## FeAl (Pm-3m), (110) surface, 16.1 Å slab, relaxed in the 1×1 cell, cut between atomic planes 2.01 Å apart, with Fe and Al outermost on both sides, for the Fe atom 2.28 Å below the outermost atom
r2SCAN results
remark: a lower, probably false magnetic state was set aside
vertical shift from the bulk lattice site (positive towards the vacuum): 0.07 Å
in-plane displacement from the bulk position: 0.00 Å
QTAIM atomic charge: -1.52 e
minimum Fe-Fe distance: 2.301 Å